Calculations on orthorhombic C6H8NNaO5 [Ima2] with r2SCAN+rVV10 yield a dω/dP of the highest-frequency phonon of -6.9 cm-1/GPa, a γi of the highest-frequency mode of -0.04 and a B of 19 GPa.